Task: estimate the PBEsol ΔSCF on r²SCAN+rVV10 geometries result for a surface Pd atom (bonded to 9 Pd, and to 2 C of the adsorbate; 0.1 Å above the adsorbate-free surface's top heavy atom; one of 2 alike) beside intact adsorbed pyridine on clean (111) surface of palladium (coverage 0.95 × 10¹⁴ cm⁻²) (remark: its lab check passed, but had no case like this).
Answer: core-level Pd 3d5/2 binding energy (from the Fermi level, calibrated to one measured line) 335.64 eV and core-level Pd 3d5/2 binding-energy shift (relative to the substrate's own line) 0.56 eV